First-principles data

Within LDA, CsCl-type PdLi (space group Pm-3m, cubic) (+2% (001) biaxial strain) is found to have a density of states within about 0.2 eV of the Fermi level of 0.336 states/eV per atom, a mean Fermi velocity of 7.755 10⁵ m/s, an energy relative to the unstrained cell of 3.055 meV/atom and a mean in-plane stress, positive in tension of 2.223 GPa.
HfMoN2 (space group P-3m1, trigonal) (+1.5% (0001) biaxial strain) was studied in PBE, where its lattice constant a equals 3.006 Å, its lattice constant c equals 5.752 Å, its density equals 11.16 g/cm³, its mean distance to the nearest neighbour equals 2.245 Å, its shortest distance from N to its first shell of neighbours equals 2.236 Å and its longest distance from N to its first shell of neighbours equals 2.272 Å.
When unstrained Zn0.5Mg0.5Ga2O4 (alloy, spinel, Fd-3m) is measured, the optical gap is 4.75 eV (single crystal, 298 K, direct, from α² extrapolation, optical absorption). MgZnGa4O8 (space group F-43m, cubic) (+1.2% (110) biaxial strain) was studied in PBE, where its calculated band gap equals 2.45 eV.
Ta3VB4 (space group Pm, monoclinic) was studied in PET-OMat-S (machine-learned potential), where its lowest optical phonon at the zone centre (negative if imaginary) equals 155.4 cm⁻¹.
Within CHGNet 0.3.0 (machine-learned potential), Ni2GeSi (space group P21/m) (-2.4% uniaxial strain along [100]) is found to have a volume of 12.9 Å³/atom.
Na3AgH4O4 (space group Cm, monoclinic) (uniaxial strain ε = -2.25% along [010]) was studied in PBEsol (remark: doubtful), where its hole mass (harmonic mean over directions) equals 2.551 m_e.
Within LAK, TaVCN (space group R3m, rhombohedral) is found to have a volume of 10.3 Å³/atom.
Within LDA, Fe2CoPt (space group Cmcm, orthorhombic) is found to have a density of states within about 0.2 eV of the Fermi level of 0.851 states/eV per atom, a spin polarisation near the Fermi level of -46.57 % and a largest spin moment on one atom of 2.618 μB.